r2SCAN+rVV10 run on fluorinated wurtzite ZnO(0001), with 5.6 bridging F per nm², etch step *ZnF2 + HCl(g) → *ZnF2-Cl + H (on 1 F) (HCl splitting its H-Cl bond), 1.08 nm² cell (remark: other bonds change too; the polar slab has an unscreened field; the product isn't quite the equation's) finished: zero-point term in the energy of reaction, referenced to the separated reactants = 0.11 eV
r2SCAN+rVV10 run on otherwise H-covered Si(001)-2×1 with unrebonded SB steps, reaction CH3* + H* → CH4(g) (recombinative desorption) at two neighbouring atoms of a step's edge (Si-CH3 and Si-H), 4.73 nm² cell (remark: a state with two lone dangling bonds may have a lower, spin-polarized form; its electronic state is in doubt) finished: zero-point vibrational contribution to the energy of reaction to the separated products = 0.00 eV
r2SCAN+rVV10 run on RuO2(110) at zero adsorbate coverage, etch step Cl2(g) → 2 Cl (each on 1 Ru) (Cl2 breaking its Cl-Cl bond), in-plane supercell area: 1.18 nm2 (remark: r2SCAN+rVV10's magnetism here may be an artefact) finished: zero-point correction to ΔE_r, infinitely separated reactants to product = 0.05 eV
r2SCAN+rVV10 run on uncovered monoclinic ZrO2 (-111), etch step *Zr + *OH + HCl(g) → *Zr-Cl + H2O(g) (HCl turning OH into H2O; once the site has reacted with 1 HCl), in-plane supercell area: 1.33 nm2 (remark: other bonds change too) finished: change in zero-point energy from the separated reactants to the separated products = 0.04 eV
r2SCAN+rVV10 run on otherwise H-covered Ge(001) with a (2×1) reconstruction, reaction SiCl2(g) → SiCl2* (addition to dangling bonds; the Si atom bridges the two sites) at the two atoms of one dimer (bare Ge and bare Ge), 2.56 nm² simulation cell finished: change in the product's energy relative to the separated reactants on including ZPE = 0.06 eV
r2SCAN+rVV10 run on LaAlO3 (amorphous), reaction La-O + HF → La-F + H-O of one molecule with one La-O bond, one reaction site selected for a low transition state, bond length 2.79 Å, 6 O on the attacked La, 4 La on the leaving O, angles to that bond at O of 87°, 127° and 130° (remark: a learned potential made the glass; other bonds change too; the molecule falls apart with no barrier; the attacked bond doesn't fully break) finished: ΔZPE of reaction (vs. free molecule + bare glass) = 0.12 eV
r2SCAN+rVV10 run on CuCl(110) slab, ligand transfer Cl* + H(Me2amd) → Me2amd* + HCl (Me2amd = N,N'-dimethylacetamidinate), which hands Me2amd to a top Cu atom (originally bonded to 3 Cl), in-plane supercell area: 1.60 nm2 (remark: the product has a lower form; the whole slab distorted, so it may not be the real surface) finished: change in zero-point energy from the separated reactants to the separated products = -0.14 eV
r2SCAN+rVV10 run on (110) surface of tungsten carrying 3.5 Cl per nm² on the terrace, etch step *WCl3 + *Cl → WCl4(g) (the W is an adatom, and takes Cl from the terrace), in-plane supercell area: 1.13 nm2 (remark: the open-shell product is less sure) finished: ΔZPE for the step to the separated products = -0.05 eV
r2SCAN+rVV10 run on amorphous Si3N4 with surface concentrations [F] = 4.3 nm⁻² and [NH] = 4.3 nm⁻², etch step (*N)SiF3 + H(g) → *N• + SiHF3(g) (H• breaking the last Si-N back bond, from the Si side; once the site has reacted with 2 HF), at a site with one Si that starts bonded to F at 1.57, F at 1.58, F at 1.58 and N at 1.67 Å, whose 1.67 Å bond breaks, 1.16 nm² cell (remark: its edge-sharing tetrahedra may be unusually reactive; one patch of a glass that a learned potential made; one site of one small amorphous model; the surface is metastable, as it has a lower form) finished: change in zero-point energy from isolated reactants to isolated products = 0.14 eV
r2SCAN+rVV10 run on Al2O3 (amorphous), reaction Al-O + HF → Al-F + H-O of one molecule with one Al-O bond, attack on Al bonded to 4 O, cleaving one typical 1.74 Å bond to O that links 3 Al, at 114° and 116° to that bond (remark: a learned potential made the glass; other bonds change too; the molecule splits at another bond first; the attacked bond doesn't fully break) finished: ΔZPE of reaction (vs. free molecule + bare glass) = 0.13 eV
r2SCAN+rVV10 run on (0001) surface of ruthenium carrying 1.0 Cl per nm² on the terrace, etch step *RuCl2 + *Cl → RuCl3(g) (the Ru is an adatom, and takes Cl from the terrace), in-plane supercell area: 1.01 nm2 (remark: the open-shell product is less sure) finished: ΔZPE for the step to the separated products = -0.05 eV
r2SCAN+rVV10 run on Si0.5Ge0.5(100)-(2×1) slab with every dimer atom bonded to a single H, etch step H(g) → H (on the site's own Si), with the surface's Ge-Si (the named bond) parted (the first reaction of H• near the Si-Ge back bond of (*Ge)2SiH2; once the site has reacted with 1 H2), initial bond lengths at one Si site: Si–H 1.49 and 1.49 Å, Si–Ge 2.38 and 2.38 Å, cell area 1.22 nm² (remark: one random arrangement of the alloy) finished: zero-point correction to ΔE_r, infinitely separated reactants to product = 0.20 eV